First-principles data

Co1 Ir1 Nb1 Ru1 [Pmmm] (+1.6% biaxial strain in the (001) plane, other dimensions held) was studied in MACE-MPA-0 (machine-learned potential), where its lowest zone-center optical phonon frequency (negative if imaginary) equals 95.19 cm⁻¹.